Computed values

When a neutral H vacancy in CuH3NCl (I213) (48-atom host supercell, chemical potentials taken from the elemental phases) is calculated with DFT (LDA) (remark: doubtful: it includes the strain energy of another functional's geometry), the formation energy is 1.90 eV.
When a neutral Cd vacancy (site 2 of 4) in CdZnO2 (Cm) (32-atom host supercell, chemical potentials taken from the elemental phases) is calculated with DFT-r2SCAN, the formation energy is 5.13 eV.